DFT results

With r2SCAN+rVV10//rev-vdW-DF2, we obtain for the reaction Ru(hfac)2(CO)* → Ru(hfac)2* + CO* on Ru(0001) (hfac: hexafluoroacetylacetonate) (remark: this method puts whole depositions too far uphill) a reaction energy (each species adsorbed separately) of -0.28 eV.
With r2SCAN+rVV10, we obtain for the reaction Mo(CO)6 → Mo(CO)5* + CO* at a full inhibitor layer of (dimethylamino)trimethylsilane (bound by SiMe3(NMe2) → SiC5H14N* + ½ H2; 2.0 per nm²), less one molecule per cell, on clean Mo(110) surface (1.54 nm² cell) (remark: not checked against measurements) a reaction energy (from the separated reactants to the adsorbed products) of -6.07 eV.